Computed values

gas-phase dissociative electron attachment e⁻ + TaCl2(NMe2) → TaCl(NMe2)⁻ + Cl / B2GP-PLYP-D3(BJ)//ωB97X-D3(BJ) (remark: not checked against measurements; a ground state's spin is unsure) / thermochemical reaction threshold ΔE(0 K): 4.21 eV
the gas-phase dissociative electron attachment e⁻ + iPrNH2 → (CH3)2CNH2 + H⁻, parent molecule: isopropylamine / B2GP-PLYP-D3(BJ)//ωB97X-D3(BJ) (remark: not checked against measurements) / thermochemical reaction threshold ΔE(0 K): 3.21 eV
gas-phase ion-pair formation e⁻ + AuMe(CNMe) → AuMe⁺ + CNMe⁻ (as loosely held pieces) + e⁻, CNMe: methyl isocyanide / r2SCAN-D4//ωB97X-D3(BJ) (remark: not checked against measurements) / thermochemical reaction threshold ΔE(0 K): 11.55 eV
the gas-phase ion-pair formation e⁻ + Zn(allyl)Cl → Zn(allyl)⁺ + Cl⁻ + e⁻ / PBE0-D3(BJ)//ωB97X-D3(BJ) (remark: not checked against measurements) / thermochemical reaction threshold ΔE(0 K): 7.90 eV
the gas-phase ion-pair formation e⁻ + 1-C4F8 → C2F5⁺ + C2F3⁻ + e⁻, parent molecule: octafluoro-1-butene / PBE0-D3(BJ)//ωB97X-D3(BJ) (remark: not checked against measurements) / thermochemical reaction threshold ΔE(0 K): 11.53 eV
electron-impact ion-pair formation from gas-phase NbF₅(OH₂) giving NbF₄(OH₂)⁺ and F⁻ / r2SCAN-D4//ωB97X-D3(BJ) (remark: not checked against measurements) / thermochemical reaction threshold ΔE(0 K): 9.41 eV
Pt(CO)₂⁻ formation from gaseous Pt(CO)₂(PH₃) by electron-induced dipolar dissociation with loss of PH₃⁺ / PBE0-D3(BJ)//ωB97X-D3(BJ) (remark: not checked against measurements) / thermochemical reaction threshold ΔE(0 K): 9.66 eV
gas-phase dissociative ionization e⁻ + ZnCl(NMe2) → Zn(NMe2) + Cl⁺ + 2 e⁻ / ωB97M-V//ωB97X-D3(BJ) (remark: not checked against measurements) / thermochemical reaction threshold ΔE(0 K): 17.60 eV
gas-phase ion-pair formation e⁻ + CH3C≡CH → C2H⁻ + CH3⁺ + e⁻, parent molecule: propyne / B2GP-PLYP-D3(BJ)//ωB97X-D3(BJ) (remark: not checked against measurements) / thermochemical reaction threshold ΔE(0 K): 12.22 eV
the gas-phase dissociative ionization e⁻ + TiH3(SH) → TiH3 + SH⁺ + 2 e⁻ / CCSD(T)//ωB97X-D3(BJ) (remark: not checked against measurements) / thermochemical reaction threshold ΔE(0 K): 13.71 eV
gas-phase dissociative electron attachment e⁻ + Si(iPr)F2 → Si(iPr)F + F⁻ / ωB97M-V//ωB97X-D3(BJ) (remark: not checked against measurements) / thermochemical reaction threshold ΔE(0 K): 1.74 eV
gas-phase dissociative electron attachment e⁻ + SiBr(OMe) → SiBr + OCH3⁻ / B2GP-PLYP-D3(BJ)//ωB97X-D3(BJ) (remark: not checked against measurements) / thermochemical reaction threshold ΔE(0 K): 3.25 eV